Compound & System & Functional & Remark & Enthalpy change from the free reactants at 298 K [kJ/mol] \\
\hline
product complex of the gas-phase protolysis Ru(EtCp)(dmpd) + N2H4 → Ru(NH2NH)(EtCp) + Hdmpd & singlet; Hdmpd: 2,4-dimethyl-1,3-pentadiene, dmpd: 2,4-dimethylpentadienyl & ωB97M-V//ωB97X-D3(BJ) & not checked against measurements & 44.9 \\
Al(CH$_{3}$)$_{2}$Cl···H$_{2}$O$_{2}$ precursor complex on the gas-phase protolysis pathway to Al(CH$_{3}$)$_{2}$(OOH) + HCl & singlet & PBE0-D3(BJ)//ωB97X-D3(BJ) & not checked against measurements & -82.9 \\
the product complex of the gas-phase ligand exchange MoOCl3 + AlH3 → MoH(O)Cl2 + AlH2Cl & doublet & ωB97M-V//ωB97X-D3(BJ) & not checked against measurements & -211.4 \\
reactant complex of the gas-phase abstraction Rh(EtCp)(chd) + H → Rh(cyclo[C(CH2CH2)CHCHCHCH])(chd) + H2 & doublet; chd: 1,3-cyclohexadiene & ωB97M-V//ωB97X-D3(BJ) & not checked against measurements & -116.7 \\
intermediate of the gas-phase silylation Ir(acac)(CO)2 + SiHCl3 → Ir(SiCl3)(CO)2 + Hacac & singlet, whose only reacting bonds are the old Ir-O and the new Ir-Si; Hacac: acetylacetone (enol), acac: acetylacetonate & ωB97M-V//ωB97X-D3(BJ) & not checked against measurements & -65.9 \\
pre-reaction complex of the gas-phase ligand exchange MoO$_{2}$Cl$_{2}$ + AlH(CH$_{3}$)$_{2}$ → MoH(O)$_{2}$Cl + Al(CH$_{3}$)$_{2}$Cl & singlet & r2SCAN-D4//ωB97X-D3(BJ) & not checked against measurements & -86.0 \\
exit-channel complex of the gas-phase SnCl$_{2}$ + Al(CH$_{3}$)$_{3}$ → Sn(CH$_{3}$)Cl + Al(CH$_{3}$)$_{2}$Cl ligand exchange & singlet & ωB97M-V//ωB97X-D3(BJ) & not checked against measurements & -141.6 \\
product complex of the gas-phase reaction RuCp2 + Si(OH)(NH2)3 → Ru(OSi(NH2)3)Cp + CpH & singlet; second reactant: a molecular model of a silanol on nitride; surface modeled: silicon nitride & PW6B95-D3(BJ)//ωB97X-D3(BJ) & not checked against measurements & 131.7 \\
reactant complex of the gas-phase reaction Ru(cyclo[CHCHCHCHN])(EtCp) + Si(OH)4 → Ru(cyclo[CHCHCHCHN])(OSi(OH)3) + EtCpH & singlet; second reactant: a molecular model of a silanol, in a model with no Si-H; surface modeled: silica; EtCpH: 1-ethylcyclopentadiene & r2SCAN-D4//ωB97X-D3(BJ) & not checked against measurements & -52.8 \\
reactant complex of the gas-phase protolysis Ir(acac)(CO)2 + HCOOH → Ir(HCOO)(CO)2 + Hacac & singlet; Hacac: acetylacetone (enol), acac: acetylacetonate & r2SCAN-D4//ωB97X-D3(BJ) & not checked against measurements & -29.6 \\
the product complex of the gas-phase ligand exchange MoF6 + Al(N(CH3)2)3 → Mo(N(CH3)2)F5 + Al(N(CH3)2)2F & singlet & ωB97M-V//ωB97X-D3(BJ) (ωB97X-V for some structures) & not checked against measurements & -199.8 \\
post-reaction complex in the gas-phase reaction of SiCl$_{3}$(CH$_{2}$CH$_{2}$CH$_{3}$) with Si(O)(OSiH$_{3}$)$_{3}$ to give SiCl$_{3}$(CH$_{2}$CHCH$_{3}$) and Si(OH)(OSiH$_{3}$)$_{3}$ & doublet; second reactant: a molecular model of a non-bridging oxygen, which is an Si-O radical; surface modeled: silica & PBE0-D3(BJ)//ωB97X-D3(BJ) & not checked against measurements & -136.8 \\
the product complex of the gas-phase protolysis GaF3 + HCl → GaClF2 + HF & singlet & PBE0-D3(BJ)//ωB97X-D3(BJ) & not checked against measurements & -85.1 \\
an intermediate of the gas-phase ligand exchange MoBr4 + AlCl3 → MoBr3Cl + AlBrCl2 & triplet, with both the old and the new bonds & r2SCAN-D4//ωB97X-D3(BJ) & not checked against measurements & -67.8 \\
pre-reactive complex in the gas-phase reaction of MoOCl$_{4}$ with SiH(OSiH$_{3}$)$_{3}$ to form MoO(Si(OSiH$_{3}$)$_{3}$)Cl$_{3}$ and HCl & singlet; second reactant: a molecular model of a hydride; surface modeled: silica & PBE0-D3(BJ)//ωB97X-D3(BJ) & not checked against measurements & -41.4 \\
product complex of the gas-phase reaction MoF6 + Si(OH)(NH2)3 → Mo(OSi(NH2)3)F5 + HF & singlet; second reactant: a molecular model of a silanol on nitride; surface modeled: silicon nitride & PW6B95-D3(BJ)//ωB97X-D3(BJ) & not checked against measurements & -83.5 \\
exit-channel complex of the gas-phase InF$_{3}$ + AlH(CH$_{3}$)$_{2}$ → InHF$_{2}$ + Al(CH$_{3}$)$_{2}$F ligand exchange & singlet & PW6B95-D3(BJ)//ωB97X-D3(BJ) & not checked against measurements & -371.9 \\
reactant complex of the gas-phase abstraction Ru(EtCp)(dmpd) + OH → Ru(cyclo[C(CHCH3)CHCHCHCH])(dmpd) + H2O & doublet; dmpd: 2,4-dimethylpentadienyl & r2SCAN-D4//ωB97X-D3(BJ) & not checked against measurements & -63.4 \\
the reactant complex of the gas-phase reaction Al(CH3CH(CH3)O)(CH3)2 + SiH3OH → Al(OSiH3)(CH3)2 + CH3CH(CH3)OH & singlet; second reactant: a molecular model of a lone silanol, in its smallest model; surface modeled: silica & r2SCAN-D4//ωB97X-D3(BJ) & not checked against measurements & -74.5 \\
an intermediate of the gas-phase oxidative addition IrCl3 + H2 → IrH2Cl3 & triplet, with both the old and the new bonds & ωB97M-V//ωB97X-D3(BJ) & not checked against measurements; strong spin-orbit coupling is left out & -57.5 \\
reactant complex of the gas-phase ligand exchange Co(acac)2 + BH3 → CoH(acac) + BH2OC(CH3)(CHC(CH3)(O)) & quartet; acac: acetylacetonate & PW6B95-D3(BJ)//ωB97X-D3(BJ) & not checked against measurements & -93.0 \\
the reactant complex of the gas-phase addition WO2Cl2 + BH3 → WH(O)(BH2O)Cl2 & singlet & ωB97M-V//ωB97X-D3(BJ) & not checked against measurements & -30.2 \\
reactant complex of the gas-phase reaction Hf(CH3O)(MeCp)2(CH3) + HOSiH2OSiH2OH → Hf(OSiH2OSiH2OH)(MeCp)2(CH3) + CH3OH & singlet; second reactant: a molecular model of a pair of neighbouring silanols; surface modeled: silica & ωB97M-V//ωB97X-D3(BJ) & not checked against measurements & -58.4 \\
product complex of the gas-phase protolysis Pt(MeCp)(CH3)3 + CH3OH → Pt(CH3O)(CH3)3 + MeCpH & singlet; MeCpH: 1-methylcyclopentadiene & PBE0-D3(BJ)//ωB97X-D3(BJ) & not checked against measurements & 68.7 \\
reactant complex of the gas-phase ligand exchange Si(CH3)3(N(CH3)2) + SiH2Cl2 → SiCl(CH3)3 + SiH2ClN(CH3)2 & singlet & PBE0-D3(BJ)//ωB97X-D3(BJ) & not checked against measurements & -21.6 \\
an intermediate of the gas-phase ligand exchange Pt(CH2CHCH2)2 + AlCl3 → Pt(CH2CHCH2)Cl + Al(CH2CHCH2)Cl2 & singlet, with both the old and the new bonds & PBE0-D3(BJ)//ωB97X-D3(BJ) & not checked against measurements & -105.3 \\
post-reaction complex in the gas-phase reaction of CH$_{3}$CH$_{2}$SH with SiF(OSiH$_{3}$)$_{3}$ to give HF and Si(OSiH$_{3}$)$_{3}$(SCH$_{2}$CH$_{3}$) & singlet; second reactant: a molecular model of a fluoride; surface modeled: silica & r2SCAN-D4//ωB97X-D3(BJ) & not checked against measurements & 59.6 \\
the product complex of the gas-phase ligand exchange ZrF4 + AlH3 → ZrHF3 + AlH2F & singlet & PBE0-D3(BJ)//ωB97X-D3(BJ) & not checked against measurements & -99.2 \\
product complex of the gas-phase reaction Si(CH3)3(N(CH3)2) + HOSiH2OSiH2OH → Si(CH3)3(OSiH2OSiH2OH) + HN(CH3)2 & singlet; path: proton relay through the neighboring OH; second reactant: a molecular model of a pair of neighbouring silanols; surface modeled: silica & PW6B95-D3(BJ)//ωB97X-D3(BJ) & not checked against measurements & -128.0 \\
the reactant complex of the gas-phase protolysis CuI + HCOOH → Cu(HCOO) + HI & singlet & ωB97M-V//ωB97X-D3(BJ) & not checked against measurements & -108.7 \\
the reactant complex of the gas-phase reaction Al(CH3)3 + B(OH)(OSiH3)2 → Al(OB(OSiH3)2)(CH3)2 + CH4 & singlet; second reactant: a molecular model of boron's hydroxyl; surface modeled: silica & r2SCAN-D4//ωB97X-D3(BJ) & not checked against measurements & -65.6 \\
exit-channel complex of the gas-phase MoO$_{2}$Br$_{2}$ + Al(CH$_{3}$)$_{3}$ → MoO$_{2}$(CH$_{3}$)Br + Al(CH$_{3}$)$_{2}$Br ligand exchange & singlet & r2SCAN-D4//ωB97X-D3(BJ) & not checked against measurements & -135.7 \\